We ran MS2 on Ba2CuAg3O4 [C2/m] (remark: doubtful: it includes the strain energy of another functional's geometry) and found that its energy relative to the composition-weighted average of BaCu2O2 and BaAg2O2 in their I41/amd forms is -3.299 meV atom⁻¹.